{"compound": "KY2CuS4", "space_group": "Cmcm", "system": "gap: HSE06, wavelength: 589, thickness: 500", "method": "PBE with spin-orbit coupling, by independent particles and with the shift to HSE06's gap", "ε_∞ (IPA+SOC)": 5.99}
{"compound": "LiAuCl2", "space_group": "R-3m", "system": "gap: HSE06, wavelength: 589, thickness: 500", "method": "PBE with spin-orbit coupling, by independent particles and with the shift to HSE06's gap", "ε_∞ (IPA+SOC)": 4.17}
{"compound": "PtS2 (platinum disulphide)", "space_group": "P21/c, #14", "system": "gap: HSE06, wavelength: 1550, thickness: 500", "method": "PBE with spin-orbit coupling, by independent particles and with the shift to HSE06's gap", "ε_∞ (IPA+SOC)": 9.46}
{"compound": "Cs2NaIrF6", "space_group": "Fm-3m, #225", "system": "gap: G0W0, wavelength: 589, thickness: 500", "method": "PBE with spin-orbit coupling, by independent particles and with the shift to G0W0's gap", "ε_∞ (IPA+SOC)": 2.45}
{"compound": "NaBiO2", "space_group": "C2/c, #15", "system": "gap: HSE06, wavelength: 589, thickness: 500", "method": "PBE with spin-orbit coupling, by independent particles and with the shift to HSE06's gap", "ε_∞ (IPA+SOC)": 5.39}